First-principles data

According to DFT (r2SCAN), H at the Σ9 (114)[1-10] symmetric tilt grain boundary in fcc Cu (interstitial, 3.69 solute atoms per nm²) (remark: a lower structure may exist) has a minimum H-Cu distance of 1.86 Å, a Bader charge on the hydrogen solute of -0.29 e and a normal expansion relative to the clean grain boundary of 0.08 Å.